Cu2HfP2 (space group P-3m1) by DFT-HSE06 (remark: without LO-TO splitting) → highest Γ-point phonon frequency 351 cm-1
Ni6PbZn (space group P-6m2) by MACE-MPA-0 (machine-learned potential) (remark: without LO-TO splitting) → highest Γ-point phonon frequency 236 cm-1